First-principles data

Calculations on Sc2LaAl9 (space group R-3m) with PET-OMat-S (machine-learned potential) yield an E_f of -0.37 eV per atom.

Calculations on Si3GeSn2 (space group I-4m2) (+2% (001) biaxial strain) with r²SCANh yield a calculated energy gap of 0.60 eV.

Calculations on Zn3S2Te (space group P3m1) with r2SCAN meta-GGA yield a conduction-band effective mass of 0.17 m_0.

Calculations on BeHg3Te4 (space group P-43m) with DFT (PBEsol) yield a calculated energy gap of 0.17 eV.